First-principles data

Task: estimate the LDA result for a neutral Cu interstitial in YGaAl6N8 (P-42m) (32-atom cell, from the pure elements) (remark: doubtful: it includes the strain energy of another functional's geometry).
Answer: defect formation energy 5.20 eV

Q: What does HSE06 give for a neutral O interstitial in Cu6Pt (R-3) (Cu-rich environment, 28 atoms per supercell) (remark: doubtful: it includes the strain energy of another functional's geometry)?
A: The defect formation energy is 0.52 eV.